DFT results

* molecular H2 at an interstitial site in a-InGaZnO4 with a reduced density of 4.75 g/cm³, EF at the CBM, relative to H2 gas: DFT (r2SCAN) (remark: a learned potential made the glass; not checked against measurements) σ(E_form) over void-adjacent sites (intact H2, q = 0) 0.04 eV
* an interstitial H2 molecule in amorphous In-Ga-Zn oxide (In:Ga:Zn = 5:1:6), Fermi level at the conduction band minimum, against H2 gas: HISS (remark: a learned potential made the glass; not checked against measurements) σ(E_form) over void-adjacent sites (intact H2, q = 0) 0.14 eV
* single H2O inserted into amorphous In-Ga-Zn oxide (2:1:2 cation ratio) as an intact molecule or an OH pair, Fermi level at the conduction band minimum, against water vapour: HSE06 (relaxed in HSE06) (remark: a learned potential made the glass; not checked against measurements, and a related check on crystals missed; without dispersion) standard deviation over sites beside voids of the formation energy (charge 0, as two hydroxyls) 0.37 eV, standard deviation over sites beside voids of the formation energy (charge 0, as a whole molecule) 0.26 eV
* an interstitial O2 molecule in amorphous In-Ga-Zn oxide (In:Ga:Zn = 3:1:1), Fermi level at the conduction band minimum, against O2 gas: hybrid DFT (HSE06) (remark: a learned potential made the glass; not checked against measurements, and a related check on crystals missed; without dispersion) formation energy SD over void-adjacent sites (net charge 0) 0.31 eV, formation energy SD over void-adjacent sites (net charge -1) 0.35 eV, formation energy SD over void-adjacent sites (net charge -2) 0.32 eV
* an interstitial O2 molecule in amorphous In-Ga-Zn oxide (In:Ga:Zn = 2:3:1), Fermi level at the conduction band minimum, against O2 gas: DD-PBE0 (remark: a learned potential made the glass; not checked against measurements, and a related check on crystals missed; without dispersion) formation energy SD over void-adjacent sites (net charge 0) 0.40 eV, formation energy SD over void-adjacent sites (net charge -1) 0.37 eV, formation energy SD over void-adjacent sites (net charge -2) 0.29 eV
* amorphous In2O3 after uptake of one water molecule (molecular, or dissociative to give two OH), Fermi level at the conduction band minimum, against water vapour: DD-PBE0 (remark: a learned potential made the glass; not checked against measurements, and a related check on crystals missed; without dispersion) standard deviation over sites beside voids of the formation energy (charge 0, as two hydroxyls) 0.29 eV, standard deviation over sites beside voids of the formation energy (charge 0, as a whole molecule) 0.25 eV
* an interstitial N2 molecule in amorphous In-Ga-Zn oxide (In:Ga:Zn = 10:1:1), Fermi level at the conduction band minimum, against N2 gas: HSE06 (relaxed in HSE06) (remark: a learned potential made the glass; not checked against measurements; without dispersion) formation energy SD over void-adjacent sites (net charge 0) 0.46 eV
* single H2O inserted into amorphous In-Ga-Zn oxide (5:1:3 cation ratio) as an intact molecule or an OH pair, Fermi level at the conduction band minimum, against water vapour: HISS (remark: a learned potential made the glass; not checked against measurements, and a related check on crystals missed; without dispersion) standard deviation over sites beside voids of the formation energy (charge 0, as two hydroxyls) 0.36 eV, standard deviation over sites beside voids of the formation energy (charge 0, as a whole molecule) 0.30 eV
* an interstitial N2 molecule in amorphous In-Ga-Zn oxide (In:Ga:Zn = 1:2:1), Fermi level at the conduction band minimum, against N2 gas: HISS (remark: a learned potential made the glass; not checked against measurements; without dispersion) formation energy SD over void-adjacent sites (net charge 0) 0.23 eV